According to DFT-PBEsol, Ga2AlSbAs2 [Cm, No. 8] has an average nearest-neighbor distance around Sb (CN = 4) of 2.601 Å and an average nearest-neighbor distance around As (CN = 4) of 2.484 Å.
According to DFT-r2SCAN, In4GaSb4As [Imm2, No. 44] has an average nearest-neighbor distance around Sb (CN = 4) of 2.802 Å.
At the DFT-r2SCAN level, Al2PSb [Pm] shows an average nearest-neighbor distance around Sb (CN = 4) of 2.635 Å.
According to DFT-PBE, In2Ga2AlSbAs4 [Cm, No. 8] has an average nearest-neighbor distance around Sb (CN = 4) of 2.706 Å and an average nearest-neighbor distance around As (CN = 4) of 2.582 Å.
At the DFT-PBEsol level, the aluminum indium gallium antimonide AlInGa2Sb4 [Pm, No. 6] shows an average nearest-neighbor distance around Sb (CN = 4) of 2.699 Å.
At the DFT-r2SCAN level, the gold indium tin antimonide Au2In2SnSb [Amm2, No. 38] shows an average nearest-neighbor distance around Sb (CN = 4) of 2.924 Å.
According to DFT-r2SCAN, GaAl3Sb2As2 [Amm2, No. 38] has an average nearest-neighbor distance around Sb (CN = 4) of 2.632 Å.
At the DFT-PBE level, In2Ga2PSb3 [C2, No. 5] shows an average nearest-neighbor distance around Sb (CN = 4) of 2.772 Å.